formula; case; theory; remark; result
α-cristobalite SiO2(101) surface with 4.9 single silanol groups/nm²; "reaction O-WF3(OH)2* + H2O → O-WF2(OH)3* + HF (co-reactant's ligand exchange; following O-H* + WF6 → O-WF5* + HF and then O-WF5* + H2O → O-WF4(OH)* + HF and then O-WF4(OH)* + H2O → O-WF3(OH)2* + HF; the grafted W is bonded to one O of the surface), slab area 1.63 nm² per cell"; r2SCAN+rVV10; not checked against measurements; "E_ads before reaction (negative = bound) -0.84 eV; E_rxn (non-interacting reactants to non-interacting products) 0.39 eV; ΔE_rxn (separated reactants → separated products, best site found) 0.31 eV; reaction energy from isolated reactants to adsorbed products (before desorption) -0.22 eV; desorption energy of the gas-phase product 0.61 eV"
otherwise H-terminated Si(001)-(2×1) with rebonded SB steps; reaction SiH2Br2(g) → SiH2Br* + Br* (dissociative adsorption) at two neighbouring rebonded atoms at a step's foot (bare Si and bare Si), periodic surface cell, 4.73 nm²; RPBE//r2SCAN+rVV10; not checked against measurements; "reactant adsorption energy (negative if bound) 0.08 eV; E(product) − E(separated reactants) -2.00 eV"
(100)-(2×1) Si0.5Ge0.5 with one F on each dimer atom; "etch step (*Ge)(*Si)SiF2 + F2(g) → (*Si)SiF3 + *GeF (F2 breaking the Si-Ge back bond; once the site has reacted with 1 F2), starting site geometry: one Si bound to F (1.59 Å), F (1.59 Å), Si (2.34 Å) and Ge (2.38 Å), cell area: 1.22 nm²"; rev-vdW-DF2//r2SCAN+rVV10; "not checked against measurements; one random arrangement of the alloy"; reactant adsorption energy before reaction (negative means binding) -0.14 eV
3C-SiC(001)-2×1, otherwise covered with H; reaction GeH4(g) → GeH3* + H* (dissociative adsorption) at the two atoms of one dimer (bare Si and bare Si), periodic surface cell, 1.52 nm²; RPBE//r2SCAN+rVV10; not checked against measurements; "reactant adsorption energy (negative if bound) 0.04 eV; E(product) − E(separated reactants) -2.37 eV"
bare monoclinic HfO2(001); etch step PF3(g) → F (on 2 Hf) + PF2 (on 1 Hf and 1 O), with the surface's Hf-O parted (PF3 breaking its P-F bond), 1.06 nm² cell; rev-vdW-DF2//r2SCAN+rVV10; "not checked against measurements; the surface is metastable, as it has a lower form"; "reactant adsorption energy before reaction (negative means binding) -0.65 eV; energy of the product relative to the separated reactants -2.78 eV"
clean Ge(001)-2×1; "reaction Si(SiH3)4(g) → Si(SiH3)3* + SiH3* (dissociative adsorption; the two halves go to facing atoms of two dimer rows) at whichever two nearby dimer atoms give the lowest path (bare Ge and bare Ge), 2.56 nm² cell"; r2SCAN+rVV10; not checked against measurements; "reactant adsorption energy (negative if bound) -0.95 eV; E(product) − E(separated reactants) -2.04 eV; E_rxn at the most stable site found (product vs. separated reactants) -2.40 eV"
β-Si3N4(0001) with 6.0 NH2 and 6.0 NH per nm²; "reaction Si-N-H* + AlCl3 → Si-N-AlCl2* + HCl (next cycle's ligand exchange; following N-H* + SiCl4 → N-SiCl3* + HCl and then N-SiCl3* + NH3 → N-SiCl2(NH2)* + HCl and then N-SiCl2(NH2)* + NH3 → N-SiCl(NH2)2* + HCl and then N-SiCl(NH2)2* + NH3 → N-Si(NH2)3* + HCl; the grafted Si is bonded to one NH of the surface), 1.50 nm² cell"; HSE06-D3(BJ)//r2SCAN+rVV10 with a ωB97M-V cluster correction; not checked against measurements; "E_ads before reaction (negative = bound) -2.52 eV; E_rxn (non-interacting reactants to non-interacting products) -1.45 eV; reaction energy from isolated reactants to adsorbed products (before desorption) -1.72 eV; desorption energy of the gas-phase product 0.27 eV"
hydroxylated α-Al2O3(0001), with 15.3 bridging OH per nm²; reaction O-H* + Ir(acac)3 → O-Ir(acac)2* + Hacac (first ligand exchange), 1.37 nm² cell; ωB97M-V//r2SCAN+rVV10; "not checked against measurements; a bond of the adsorbed molecule has already changed; a structure isn't fully relaxed"; reactant adsorption energy (negative if bound) -1.24 eV
Al(111) clean surface; "reaction Ru(dmbd)(CO)3 → Ru(dmbd)(CO)2* + CO* (dissociative adsorption; dmbd = 2,3-dimethylbutadiene), periodic surface cell, 1.10 nm²"; RPBE//r2SCAN+rVV10; "not checked against measurements; a bond of the adsorbed molecule has already changed"; reactant adsorption energy (negative if bound) 0.82 eV
otherwise hydrogen-covered GaN(0001) surface; "reaction H2O(g) + C2H5* → OH* + C2H6(g) (exchange with a surface group; the molecule's H atom bonds to the surface group's C atom, and the rest of the molecule stays on the surface) at a surface Ga atom, three out of four top-layer atoms carry H, as does an Ga next to the site, 1.05 nm² simulation cell"; rev-vdW-DF2//r2SCAN+rVV10; not checked against measurements; "reactant adsorption energy (negative if bound) -1.18 eV; reaction energy with both reactants and products at infinite separation -0.51 eV; reaction energy from separated reactants to adsorbed products, before desorption -0.90 eV; desorption energy of the gaseous product 0.39 eV"
otherwise clean GaAs(111)A-2×2; "reaction AsH3(g) + Cl* → AsH2* + HCl(g) (exchange with a surface group; the molecule's H atom bonds to the surface group's Cl atom, and the rest of the molecule stays on the surface) at a surface Ga atom, with an H-terminated As neighbour, 1.66 nm² supercell"; RPBE//r2SCAN+rVV10; not checked against measurements; "reactant adsorption energy (negative if bound) -0.04 eV; reaction energy with both reactants and products at infinite separation 0.98 eV; reaction energy from separated reactants to adsorbed products, before desorption 0.96 eV; desorption energy of the gaseous product 0.02 eV"
unterminated diamond(100) (2×1) with symmetric surface dimers; etch step CF4(g) → CF3 (on 1 C) + F (on 1 C) (CF4 breaking its C-F bond), supercell cross-section 1.01 nm²; r2SCAN+rVV10; "not checked against measurements; r2SCAN+rVV10's magnetism here may be an artefact"; "E_ads of the reactant (negative if bound) -0.25 eV; energy change on forming the product from the separated reactants -2.29 eV"
H/InN(000-1); "reaction AlCl3(g) + H* → AlCl2* + HCl(g) (exchange with a surface group; the molecule's Cl atom bonds to the surface group's H atom, and the rest of the molecule stays on the surface) at a surface N atom, θ(H) = 3/4, in-plane cell area 1.30 nm²"; HSE06-D3(BJ)//r2SCAN+rVV10; not checked against measurements; "reactant adsorption energy (negative if bound) -4.10 eV; reaction energy with both reactants and products at infinite separation -0.70 eV; reaction energy from separated reactants to adsorbed products, before desorption -1.13 eV; desorption energy of the gaseous product 0.43 eV"